Calculated properties

formula  space group  functional  elastic tensor component C15 [GPa]
TaNbV2O6  R3  r²SCAN+U and HSE06  -11.3